Y at the Σ17 (530)[001] symmetric tilt boundary in bcc Mo, substituting for Mo 3.0 Å from the boundary plane, one solute atom per 0.87 nm² by DFT (r2SCAN) (remark: this method missed its lab check) => energy of the segregated solute minus that of the solute on a substitutional site in bulk Mo -0.77 eV